Calculated properties

We ran DFT (r2SCAN) on V2PdPt (P4/mmm, #123) and found that its plasma frequency is 4.57 eV, its root-mean-square Fermi velocity is 3.50 ×10⁵ m/s, its electrical resistivity times electron MFP is 9.22 ×10⁻¹⁶ Ω m², its smallest intraband plasma frequency is 4.13 eV, its largest principal plasma frequency is 5.34 eV and its resistivity–mean free path product along the best axis is 7.49 ×10⁻¹⁶ Ω m².
When Ti3InH (Pm-3m) is calculated with DFT (r2SCAN), the plasma frequency is 2.01 eV, the root-mean-square Fermi velocity is 1.58 ×10⁵ m/s and the electrical resistivity times electron MFP is 21.6 ×10⁻¹⁶ Ω m².
When ScMgIr2 (P4/mmm) is calculated with DFT (r2SCAN), the plasma frequency is 6.80 eV, the root-mean-square Fermi velocity is 9.39 ×10⁵ m/s, the electrical resistivity times electron MFP is 10.3 ×10⁻¹⁶ Ω m², the smallest intraband plasma frequency is 6.60 eV, the largest principal plasma frequency is 7.20 eV and the resistivity–mean free path product along the best axis is 8.85 ×10⁻¹⁶ Ω m².
We ran DFT (r2SCAN) on Pd7InSb2P2 (I4/mmm, #139) and found that its plasma frequency is 4.33 eV, its root-mean-square Fermi velocity is 6.62 ×10⁵ m/s, its electrical resistivity times electron MFP is 18.8 ×10⁻¹⁶ Ω m², its smallest intraband plasma frequency is 2.42 eV, its largest principal plasma frequency is 5.02 eV and its resistivity–mean free path product along the best axis is 14.2 ×10⁻¹⁶ Ω m².
We ran DFT (r2SCAN) on LaCrAsO (P4/nmm, #129) and found that its plasma frequency is 2.40 eV, its root-mean-square Fermi velocity is 2.78 ×10⁵ m/s, its electrical resistivity times electron MFP is 25.8 ×10⁻¹⁶ Ω m², its smallest intraband plasma frequency is 0.35 eV, its largest principal plasma frequency is 2.93 eV and its resistivity–mean free path product along the best axis is 17.4 ×10⁻¹⁶ Ω m².
We ran DFT (r2SCAN) on Sc2Ni3Si4 (Cmce, #64) and found that its plasma frequency is 2.90 eV, its root-mean-square Fermi velocity is 3.02 ×10⁵ m/s, its electrical resistivity times electron MFP is 19.4 ×10⁻¹⁶ Ω m², its smallest intraband plasma frequency is 2.72 eV, its largest principal plasma frequency is 3.18 eV and its resistivity–mean free path product along the best axis is 17.4 ×10⁻¹⁶ Ω m².
We ran DFT (r2SCAN) on Ba6IrCu2 (Pnnm, #58) and found that its plasma frequency is 1.83 eV, its root-mean-square Fermi velocity is 3.29 ×10⁵ m/s, its electrical resistivity times electron MFP is 52.1 ×10⁻¹⁶ Ω m², its smallest intraband plasma frequency is 1.74 eV, its largest principal plasma frequency is 1.92 eV and its resistivity–mean free path product along the best axis is 49.3 ×10⁻¹⁶ Ω m².
When Y2Sc (I4/mmm, #139) is calculated with DFT (r2SCAN), the plasma frequency is 2.68 eV, the root-mean-square Fermi velocity is 2.83 ×10⁵ m/s, the electrical resistivity times electron MFP is 20.8 ×10⁻¹⁶ Ω m², the smallest intraband plasma frequency is 1.55 eV, the largest principal plasma frequency is 3.10 eV and the resistivity–mean free path product along the best axis is 15.9 ×10⁻¹⁶ Ω m².
We ran DFT (r2SCAN) on ScHfCS (P-3m1, #164) and found that its plasma frequency is 3.07 eV, its root-mean-square Fermi velocity is 5.00 ×10⁵ m/s, its electrical resistivity times electron MFP is 27.7 ×10⁻¹⁶ Ω m², its smallest intraband plasma frequency is 0.74 eV, its largest principal plasma frequency is 3.73 eV and its resistivity–mean free path product along the best axis is 18.9 ×10⁻¹⁶ Ω m².
When CaYTe2 (R-3m, #166) is calculated with r2SCAN+rVV10, the plasma frequency is 3.94 eV, the root-mean-square Fermi velocity is 6.50 ×10⁵ m/s, the electrical resistivity times electron MFP is 21.5 ×10⁻¹⁶ Ω m², the smallest intraband plasma frequency is 3.32 eV, the largest principal plasma frequency is 4.21 eV and the resistivity–mean free path product along the best axis is 19.0 ×10⁻¹⁶ Ω m².
When Sr12Cu5In (Immm, #71) is calculated with DFT (r2SCAN), the plasma frequency is 1.55 eV, the root-mean-square Fermi velocity is 2.28 ×10⁵ m/s, the electrical resistivity times electron MFP is 51.4 ×10⁻¹⁶ Ω m², the smallest intraband plasma frequency is 1.44 eV, the largest principal plasma frequency is 1.69 eV and the resistivity–mean free path product along the best axis is 48.1 ×10⁻¹⁶ Ω m².
We ran r2SCAN+rVV10 on Y3Bi2Se (Immm, #71) and found that its plasma frequency is 3.60 eV, its root-mean-square Fermi velocity is 6.66 ×10⁵ m/s, its electrical resistivity times electron MFP is 26.1 ×10⁻¹⁶ Ω m², its smallest intraband plasma frequency is 3.43 eV, its largest principal plasma frequency is 3.81 eV and its resistivity–mean free path product along the best axis is 24.7 ×10⁻¹⁶ Ω m².
We ran DFT (r2SCAN) on SrCa2Ir (Cmcm, #63) and found that its plasma frequency is 2.82 eV, its root-mean-square Fermi velocity is 4.14 ×10⁵ m/s, its electrical resistivity times electron MFP is 26.3 ×10⁻¹⁶ Ω m², its smallest intraband plasma frequency is 2.63 eV, its largest principal plasma frequency is 3.08 eV and its resistivity–mean free path product along the best axis is 22.5 ×10⁻¹⁶ Ω m².
We ran r2SCAN+rVV10 on Y3InSe2 (Immm, #71) and found that its plasma frequency is 2.89 eV, its root-mean-square Fermi velocity is 6.46 ×10⁵ m/s, its electrical resistivity times electron MFP is 38.4 ×10⁻¹⁶ Ω m², its smallest intraband plasma frequency is 2.62 eV, its largest principal plasma frequency is 3.11 eV and its resistivity–mean free path product along the best axis is 32.7 ×10⁻¹⁶ Ω m².
We ran DFT (r2SCAN) on ordered In0.3Ga0.7 (C2/m, #12) and found that its plasma frequency is 7.24 eV, its root-mean-square Fermi velocity is 10.4 ×10⁵ m/s, its electrical resistivity times electron MFP is 10.6 ×10⁻¹⁶ Ω m², its smallest intraband plasma frequency is 6.21 eV, its largest principal plasma frequency is 8.15 eV and its resistivity–mean free path product along the best axis is 8.75 ×10⁻¹⁶ Ω m².
When SrMg2GeSi (I4mm, #107) is calculated with DFT (r2SCAN), the plasma frequency is 2.65 eV, the root-mean-square Fermi velocity is 5.36 ×10⁵ m/s, the electrical resistivity times electron MFP is 39.7 ×10⁻¹⁶ Ω m², the smallest intraband plasma frequency is 2.55 eV, the largest principal plasma frequency is 2.84 eV and the resistivity–mean free path product along the best axis is 33.8 ×10⁻¹⁶ Ω m².